Ca2Fe2O7 (space group Fd-3m) | r2SCAN+U | electron occupation of the 3d subshell per iron atom 5.6 | normalized first moment of the occupied Fe 3d projected density of states about E_F -5.98 eV | electron occupation of the 2p subshell per oxygen atom 5.0 | normalized first moment of the occupied O 2p projected density of states about E_F -2.48 eV
monoclinic SrMn2F6 (strontium manganese fluoride) (space group C2/m, No. 12) | r2SCAN+U | elastic constant C46 6.5 GPa
monoclinic Tl2PmDyS4 (thallium promethium dysprosium sulfide) (space group P2/m, No. 10) | HSE06 (remark: 4f levels left out) | calculated E_g^dir 2.26 eV | calculated E_g^SOC 2.04 eV | calculated lowest direct energy gap with spin–orbit effects 2.24 eV
monoclinic PtIr2Te6 (platinum iridium telluride) (space group C2/m, No. 12), Mössbauer hyperfine parameters of 193Ir | r2SCAN+rVV10 | Ir isomer shift relative to Ir metal -0.61 mm/s